[PET-MAD-S 1.6 (machine-learned potential)] MgCdS2 [Cm], (010) slab, thickness t = 10.2 Å: surface energy γ = 0.58 J m⁻²
[WC] Ta2AuAl [P4mm], (110) slab, thickness t = 6.0 Å (remark: doubtful: it includes the strain energy of another functional's geometry): surface energy γ = 2.23 J m⁻²
[BEEF-vdW] Ga5PAs2Sb2 [Cm], (010) slab, thickness t = 8.2 Å (remark: doubtful: it includes the strain energy of another functional's geometry): surface energy γ = 0.53 J m⁻²
[r²SCAN] CoPdSn2 [P-3m1], (10-10) slab, thickness t = 3.4 Å (remark: doubtful: it includes the strain energy of another functional's geometry): surface energy γ = 1.08 J m⁻²
[HSE06] Zn5SSe2Te2 [Cm], (010) slab, thickness t = 8.2 Å: surface energy γ = 0.29 J m⁻²
[r2SCAN+SOC] Ir3PtAl4 [P4/mmm], (110) slab, thickness t = 6.2 Å (remark: doubtful: it includes the strain energy of another functional's geometry): surface energy γ = 2.20 J m⁻²
[r²SCAN] Pt6Ni5P [Immm], (010) surface, 10.4 Å film: surface energy γ = 2.15 J m⁻²
[HSE06] BaMg2AuAg [I4mm], (100) slab, thickness t = 6.7 Å (remark: doubtful: it includes the strain energy of another functional's geometry): surface energy γ = 0.65 J m⁻²
[optB88-vdW] Ca2MgSbBi [Cmc21], (100) slab, thickness t = 9.4 Å (remark: doubtful: it includes the strain energy of another functional's geometry): surface energy γ = 0.91 J m⁻²
[PBEsol] NbW4 [C2/m], (100) surface, 6.5 Å film: surface energy γ = 3.92 J m⁻²
[HSE06] Ti3Co2Au3 [P-62m], (10-10) slab, thickness t = 17.6 Å (remark: doubtful: it includes the strain energy of another functional's geometry): surface energy γ = 2.54 J m⁻²
[LDA] Tl2CdGeSe4 [I-42m], (001) slab, thickness t = 16.7 Å (remark: doubtful: it includes the strain energy of another functional's geometry): surface energy γ = 0.84 J m⁻²
[r²SCAN] Hf2Ta2NbC5 [I4/mmm], (001) surface, 11.2 Å film: surface energy γ = 1.75 J m⁻²
[LDA] CaRuNiGa2 [I-4m2], (100) slab, thickness t = 8.3 Å (remark: doubtful: it includes the strain energy of another functional's geometry): surface energy γ = 1.66 J m⁻²
[LDA] Mg8In3 [C2/m], (110) slab, thickness t = 8.1 Å (remark: doubtful: it includes the strain energy of another functional's geometry): surface energy γ = 0.91 J m⁻²
[vdW-DF3-opt1] V5Ir4Pt [P4/mmm], (110) slab, thickness t = 7.7 Å (remark: doubtful: it includes the strain energy of another functional's geometry): surface energy γ = 3.28 J m⁻²
[PET-OMat-S (machine-learned potential)] RuIr5 [P4/mmm], (110) slab, thickness t = 5.7 Å: surface energy γ = 3.00 J m⁻²
[SevenNet-0 (machine-learned potential)] Ca4Pt2Pd [R-3m], (0001) slab, thickness t = 7.9 Å: surface energy γ = 0.37 J m⁻²
[GAM] ScAgGa [P63/mmc], (11-20) slab, thickness t = 6.7 Å (remark: doubtful: it includes the strain energy of another functional's geometry): surface energy γ = 1.18 J m⁻²
[r2SCAN+SOC] Mg2Au4CuSn [R-3m], (10-10) slab, thickness t = 5.3 Å (remark: doubtful: it includes the strain energy of another functional's geometry): surface energy γ = 0.76 J m⁻²
[HSE06] SrAu4CuGa2 [R-3m], (10-10) slab, thickness t = 6.3 Å (remark: doubtful: it includes the strain energy of another functional's geometry): surface energy γ = 0.86 J m⁻²
[HSE06] CaIn2SnBi2 [Pmc21], (110) slab, thickness t = 8.5 Å (remark: doubtful: it includes the strain energy of another functional's geometry): surface energy γ = 0.32 J m⁻²
[HSE06] Y3Ru2In [P4/mmm], (110) slab, thickness t = 9.7 Å (remark: doubtful: it includes the strain energy of another functional's geometry): surface energy γ = 1.48 J m⁻²
[PBEsol] KN3 [R-3m], (11-20) slab, thickness t = 4.1 Å: surface energy γ = 0.15 J m⁻²